Calculated properties

Compound; Space group; Case; Functional; Remark; Seebeck coefficient at 300 K (doping 1e+18 per cm³) [μV/K]; Seebeck coefficient at 300 K (doping 1e+19 per cm³) [μV/K]; Seebeck coefficient at 300 K (doping 1e+20 per cm³) [μV/K]; Seebeck coefficient at 300 K (doping 1e+21 per cm³) [μV/K]
La3RhO6; R-3; holes; r²SCAN with spin–orbit coupling; "The undoped crystal's own electrons and holes change the coefficient by 10 μV/K or more up to 10¹⁸ per cm³ at 900 K, and the second set's often at heavier doping and lower temperature too. Those values hang on the gap, and on giving electrons and holes the same relaxation time. r2SCAN usually makes a gap too narrow. HSE06 gives these bands a gap of 3.23 eV; The holes are so heavy that they may hop rather than move in bands, which the calculation assumes"; 753; 555; 356; 150